{"compound": "K5In(CN2)3", "space_group": "P1", "method": "HSE06", "theoretical minimum vertical gap between the valence and conduction bands [eV]": 3.69, "bandgap calculated with spin–orbit coupling (SOC) [eV]": 3.61}
{"compound": "Ir-Zn compound Ir4Zn", "space_group": "I4/m", "method": "r2SCAN", "E_form [eV/atom]": -0.07}
{"compound": "zinc gold tin sulfide (ZnAu2SnS4)", "space_group": "I-4", "system": "(211) facet", "method": "r2SCAN+rVV10", "remark": "perhaps lowered by a distortion", "γ_surf [J/m²]": 0.36}
{"compound": "Zn2PCl", "space_group": "I-42d", "method": "HSE06", "V/N [Å³/atom]": 22.5}
{"compound": "IrPt3Sn4", "space_group": "P-3m1", "method": "r2SCAN", "incompressibility [GPa]": 151}
{"compound": "Ba7ZnFe8As16O44", "space_group": "Pm", "method": "r2SCAN+U", "maximum local moment m_max [μB]": 3.73, "net magnetization [T]": 0.00, "ferromagnetic stabilization energy relative to the lowest competing magnetic order [meV per magnetic atom]": -177}
{"compound": "perovskite SmTiO3 (100) surface", "method": "r2SCAN", "remark": "on (100), with the saddle 0.51 eV below the gas", "NH3 dissociation barrier starting from the gas-phase molecule at the r2SCAN level [eV]": 0.00}
{"compound": "LiAlSiTeSe3", "space_group": "P1", "method": "r2SCAN+rVV10", "theoretical density [g/cc]": 3.97, "ΔE vs. competing phases [meV per atom]": 37, "cohesion energy [eV/atom]": 3.77}
{"compound": "(As4SeS2)(As4S3)2", "space_group": "P-1", "method": "r2SCAN+D4", "theoretical density [g/cc]": 3.58, "ΔE vs. competing phases [meV per atom]": 19}
{"compound": "Li-Ni-Sn compound LiNi5Sn3", "space_group": "P6_3/mcm", "system": "(10-10) facet", "method": "r2SCAN", "remark": "on the LiNiSn side of (10−10), with the saddle 0.86 eV below the gas", "CO2 dissociation barrier starting from the gas-phase molecule at the r2SCAN level [eV]": 0.00}
{"compound": "Co-Ir-Zn compound Co8Ir15Zn9", "space_group": "P3m1", "method": "r2SCAN", "theoretical density [g/cc]": 15.35, "ΔE vs. competing phases [meV per atom]": 51, "electronic density of states at the Fermi level N(EF) [per eV per atom]": 0.52}
{"compound": "lithium copper magnesium telluride (Li3Cu3MgTe4)", "space_group": "R3m", "method": "r2SCAN+rVV10", "hydrogenic donor ionization energy ED [meV]": 11.2, "effective donor Bohr radius aD [Å]": 35.7, "static dielectric constant for point-charge screening": 17.9}
{"compound": "L12 MnPt3 (111) surface", "method": "r2SCAN", "γ_surf [J/m²]": 1.79}
{"compound": "Ca10As2S7", "space_group": "C2/m", "method": "r2SCAN", "E_form [eV/atom]": -2.15}
{"compound": "strontium silver arsenide (Sr4Ag3As4)", "space_group": "P6_3/mmc", "system": "point defect V_Sr⁰", "method": "r2SCAN", "total magnetic moment difference (cell with one vacancy minus perfect cell) [μB]": 0.00}
{"compound": "cadmium zinc oxide (CdZnO2)", "space_group": "Pna2_1", "system": "(100) facet", "method": "r2SCAN", "γ_surf [J/m²]": 0.96}
{"compound": "Pb6BiCuTi16O40 (100) surface", "space_group": "P1", "method": "r2SCAN", "γ_surf [J/m²]": 0.59}
{"compound": "Mo-Co-Ga compound Mo16Co16Ga15", "space_group": "I-43m", "method": "r2SCAN", "total magnetic moment per atom [μ_B/atom]": 0.00}
{"compound": "Rh-Ir-Pt compound RhIrPt", "space_group": "P4/nmm", "method": "r2SCAN", "E_form [eV/atom]": -0.03}
{"compound": "nickel titanium oxide (NiTi7O16)", "space_group": "P2_1/m", "method": "r2SCAN+U", "rigidity modulus [GPa]": 66, "elastic modulus (E) [GPa]": 178}
{"compound": "Sr39LaCu15HgO64", "space_group": "C2", "method": "r2SCAN+U", "E_form [eV/atom]": -2.31}
{"compound": "YSiTe3", "space_group": "R-3", "method": "r2SCAN", "total magnetic moment per atom [μ_B/atom]": 0.00}
{"compound": "ZnV2O6", "space_group": "Cmce", "method": "r2SCAN", "electronic dielectric permittivity εel (r2SCAN meta-GGA)": 5.01}
{"compound": "Y5SiSe4", "space_group": "Immm", "system": "(010) surface", "method": "r2SCAN", "r2SCAN molecular adsorption energy of NH3 [eV]": -0.99}
{"compound": "cotunnite-type europous fluoride", "method": "Slack's formula on r2SCAN's elastic constants", "κ_lat at 300 K from Slack's equation [W/m·K]": 1.3}
{"compound": "PbScAlS4", "space_group": "P21", "method": "HSE06", "theoretical minimum vertical gap between the valence and conduction bands [eV]": 3.26, "bandgap calculated with spin–orbit coupling (SOC) [eV]": 2.60}
{"compound": "Ca7Bi2SiO6", "space_group": "Ccce", "method": "r2SCAN", "V/N [Å³/atom]": 18.6}
{"compound": "TlScW2O8", "space_group": "C2/c", "system": "(110) surface", "method": "r2SCAN", "γ_surf [J/m²]": 0.47}
{"compound": "pyrite-type platinum diphosphide (210) surface", "method": "r2SCAN", "remark": "may be polar", "γ_surf [J/m²]": 1.96}
{"compound": "SrSnTe2", "space_group": "R-3m", "method": "r2SCAN", "E_form [eV/atom]": -1.10}
{"compound": "Y-Co-Au-Pb compound Y4CoAu3Pb4", "space_group": "P-43m", "method": "PBEsol", "theoretical density [g/cc]": 10.28, "ΔE vs. competing phases [meV per atom]": 53, "electronic density of states at the Fermi level N(EF) [per eV per atom]": 0.55}
{"compound": "Cu-Be-Al compound Cu3Be8Al", "space_group": "R3m", "system": "(11-26) facet", "method": "r2SCAN", "γ_surf [J/m²]": 2.08}